First-principles data

Within G₀W₀@r2SCAN + r2SCAN relaxation energies, a Ru substitutional on Al in alpha-aluminum(III) oxide in R-3c (remark: less sure for a partly filled d or f shell; the host's gap may be too narrow; not converged with the cell's size; not checked against measurements) is found to have an acceptor ionization energy (0/-) of 5.30 eV.

Within rev-vdW-DF2//r2SCAN+rVV10, the reaction SiH3* → SiH2* + H* (decomposition of an adsorbed fragment; the group's H moves to a surface Si atom that is three or more bonds from its site, and its Si atom bonds to a surface Ge atom that is bonded to its site) at the two atoms of one dimer (Si-SiH3 and Ge-H) on otherwise clean silicon (001)-(2×1) surface (2.36 nm² supercell) (remark: not checked against measurements; a bare dimer is flat rather than buckled in some state) is found to have an energy of reaction of 0.27 eV and a best-site reaction energy to the product, among the sites sampled of -0.76 eV.

Within DFT (r2SCAN), an O atom (bonded to 1 In, 1 Ga and 2 Zn; 2.47 Å from the defect) at an O vacancy holding one H (charge -1; as H on metal; the missing O was bonded to 3 In and 1 Zn; nearest metals Zn at 1.7 Å, In at 2.0 Å, In at 2.3 Å, In at 2.3 Å and Zn at 3.0 Å) in InGaZnO4 with an amorphous structure (remark: not checked against measurements; a learned potential made the glass; it may ionize in a larger cell; metals trap two of the electrons, and in HSE06 such forms are almost never as stable as charge +1; without the cell's charged background, about 0.2 eV higher per unit of positive charge; with the core hole its sign may differ) is found to have a ΔE_B(O 1s, initial state) with respect to the pristine-film O average of -0.32 eV and an O 1s BE shift (initial state only, same atom, defective minus pristine) of -0.07 eV.

gaseous RhI3 (name: rhodium triiodide) was studied in ωB97X-D3(BJ) (remark: a ground state's spin is unsure), where its center-to-ligand Rh-I separation equals 2.448 angstrom, its smallest iodine–rhodium–iodine angle equals 96 degrees and its widest I–Rh–I angle equals 97 degrees.

The reaction Ru(tmm)(CO)3 → Ru(tmm)(CO)2* + CO (Ru(tmm)(CO)3 = tricarbonyl(trimethylenemethane)ruthenium) at a full inhibitor layer of acetylacetone (enol) (bound by Hacac + OH* → C5H7O2* + H2O; 2.8 per nm²) on wurtzite CoO(0001) with 5.7 bridging OH per nm² (a model of cobalt's native oxide) (1.40 nm² cell, gas at 10 Pa) was studied in transition-state theory on optB88-vdW//r2SCAN+rVV10 (remark: not checked against measurements; a higher saddle may lie on the way; this method nearly closes the oxide's gap; with estimated vibrations), where its log₁₀ of the net reaction rate per surface site (s⁻¹) at 150 °C, side reactions ignored equals -23.4, its log₁₀ of the net reaction rate per surface site (s⁻¹) at 250 °C, side reactions ignored equals -19.1 and its log₁₀ of the net reaction rate per surface site (s⁻¹) at 350 °C, side reactions ignored equals -16.1.

Ta2Se8I in I422 (r2SCAN structure) was studied in r2SCAN with spin–orbit coupling (remark: without dispersion, so weakly bound layers or chains may lie too far apart), where its mean Fermi velocity v_F equals 5.25 ×10⁵ m/s.

The reaction Hf* + 4 F* + 4 Sn(acac)2(g) → Hf(acac)4(g) + 4 SnF(acac)(g) at the added Hf atom (originally bonded to 6 F) on HfF4(100) slab with one more HfF4 unit (1.52 nm² supercell) was studied in rev-vdW-DF2//r2SCAN+rVV10 (remark: r2SCAN+rVV10 missed its lab check on which materials etch), where its ΔE_rxn per atom removed (overall reaction) equals 0.69 eV.

MoOCl4 on the hydroxylated (-111) facet of monoclinic-phase HfO2 bearing both terminal (2.3 nm⁻²) and bridging (2.3 nm⁻²) OH (molecular adsorption, coverage 0.76 nm⁻²) was studied in ωB97M-V//r2SCAN+rVV10 (remark: not checked against measurements; partly dissociated, with a bond stretched by over 18%; a bond of the surface opens), where its adsorption energy E_ads (negative = exothermic) equals -2.72 eV.

Al(CH3)2Cl2(ads) → Al(CH3)Cl2(ads) + CH3(ads) on mixed-terminated (Al/Co) CoAl(110) was studied in harmonic transition-state theory on RPBE//rev-vdW-DF2 (remark: the barrier may be too low, as DFT didn't follow the whole path; no saddle, as the path falls straight to the products), where its log10(k_rev/s⁻¹) at 300 °C, per site at unit coverages equals 7.3.

The reaction [C2H3O2]* + Ru(acac)3 → acac* + [C2H3O2]Ru(acac)2 (Ru(acac)3 = tris(acetylacetonato)ruthenium) at a full inhibitor layer of acetic acid (bound by AcOH + OH* → C2H3O2* + H2O; 0.7 per nm²) on methyl-terminated amorphous SiO2 with residual OH (2.8 Si-CH3 and 1.4 OH per nm²), a model of SiOCH (surface cell area 1.45 nm²) was studied in optB88-vdW//r2SCAN+rVV10 (remark: not checked against measurements; a higher saddle may lie on the way; an unconfirmed saddle; one patch of a glass that a learned potential made; the slab may have a lower form), where its E_TS relative to the separated reactants equals 1.07 eV.

Within rev-vdW-DF2, RhO(CH2CHCH2)* on Rh(111) is found to have a shortest bond from adsorbate Rh to surface Rh of 2.51 angstrom, a closest O(ads)–Rh(surf) contact of 2.01 angstrom, a longest Rh-C bond length in the adsorbate of 2.17 angstrom, a largest C-C bond length inside the adsorbate of 1.42 angstrom and a d_Rh–O of the adsorbed species of 2.01 angstrom.

Within hybrid DFT (HSE06), YNiSn in Pnma (r2SCAN structure, axes b < a < c) is found to have a ballistic-limit conductance per cross-sectional area, current crossing the (001) plane of 0.332 ×10¹⁵ S/m², a ballistic-limit conductance per cross-sectional area, current crossing the (100) plane of 0.390 ×10¹⁵ S/m², a ballistic-limit conductance per cross-sectional area, current crossing the (010) plane of 0.534 ×10¹⁵ S/m², a ballistic-limit conductance per cross-sectional area, current crossing the (110) plane of 0.494 ×10¹⁵ S/m², a ballistic-limit conductance per cross-sectional area, current crossing the (101) plane of 0.370 ×10¹⁵ S/m² and a ballistic-limit conductance per cross-sectional area, current crossing the (011) plane of 0.501 ×10¹⁵ S/m².